WC in P-6m2, No. 187, P at an interstitial site (P_i), most stable site, P taken from PH3 with release of H2 by RPBE on rescaled r2SCAN geometries (remark: not checked against measurements; the small cell strains the interstitial, raising its energy) → solution energy without ZPE correction 5.90 eV, solution energy including r2SCAN zero-point energy 5.77 eV
α-quartz SiO2 in P3221, Sn on Si's site next to Zr on Si's site, charge +1, spin 1/2, about C1 symmetry, nucleus: Si with 4 O at 1.61 to 1.62 Å, 4.73 Å from the atom with the most spin by DD-PBE0 on HSE06 geometries → integrated spin magnetization in the atom's Voronoi volume 0.000 electrons
aqueous conversion of [Hg(NO3)(OH)(H2O)2] (distorted seesaw, singlet, ligand bound by 1 O) to [Hg(NO3)(OH)] (linear, singlet, ligand bound by 1 O), balanced by liquid water; ligand, in any protonation state: nitrate by ωB97M-V/SMD//B3LYP-D4 with no outer waters (remark: not checked against measurements) → standard Gibbs free energy change at 25 °C -8.7 kJ/mol
the reaction Sc(cyclo[CCHCHCHCH])CpCl* → ScCpCl* + cyclo[CCHCHCHCH]* on Sc/Si-terminated ScSi(010) (axes c < a < b) by rev-vdW-DF2 (remark: the saddle has no imaginary mode on a rigid slab; DFT didn't follow the whole path) → Sc–C distance in the transition state, breaking bond 3.30 angstrom, net Bader charge on the adsorbate in the activated complex -1.33 e, zero-point energy contribution to the forward activation barrier -0.03 eV
interstitial H in the GeO2/Ge(110) interface region, 5.6 Å into the amorphous GeO2 from interface 2, bonded to 1 O at charge +1, bonded to 1 O at charge -1 by HISS (remark: one site in one model; its rebonding leaves an atom further out short of a bond; the H stays a proton, with its electrons on the stack's own atoms; the same calculation in HSE06 missed its lab check) → disproportionation energy U_eff for 2 D^q → D^(q+1) + D^(q−1), q = 0 -0.40 eV
Ga-site vacancy close to the interface of Si3N4 on the polar Al0.25Ga0.75N faces, 5.8 Å into the Al0.25Ga0.75N from interface 1, the metal face, (0001), of Al0.25Ga0.75N against Si3N4, at a site bonded to 4 N by HSE06 (remark: one site in one model; this method missed its lab check) → ε_vert(-1→-2) − E_VBM(Al0.25Ga0.75N) 2.60 eV, Franck-Condon relaxation energy in charge state -2 after the vertical transition from -1 0.64 eV, ε_vert(-2→-1) − E_VBM(Al0.25Ga0.75N) 1.41 eV, Franck-Condon relaxation energy in charge state -1 after the vertical transition from -2 0.54 eV, ΔQ (-1/-2) 1.8 amu^½ Å
Al2SiO5 glass, reaction Al-O + HCl → Al-Cl + H-O of one molecule with one Al-O bond, at one 1.81 Å bond picked as typical, with the attacked Al bonded to 4 O, and the leaving O to 1 Si and 2 Al at angles of 112° and 122° to the bond by r2SCAN+rVV10 (remark: a learned potential made the glass; other bonds change too) → ZPE correction to the energy of the reactant complex (relative to the isolated molecule and pristine glass) 0.06 eV, ZPE of the transition state minus that of the free gas and the empty glass 0.01 eV, ZPE correction to the reaction energy (from the gas-phase molecule and pristine glass) 0.14 eV
(0001) surface of AlN with three fluorine atoms for every four outermost aluminum atoms, surface F atom (bonded to Al, and to W of the adsorbate; level with the adsorbate-free surface's top heavy atom) beside intact adsorbed WF6, coverage 1.00 per nm² by r2SCAN+rVV10 (remark: the slab has an unscreened polarization field; a bond of the surface opens) → F-Al bond distance 1.81 angstrom, r(F_surf–W_ads) 2.07 angstrom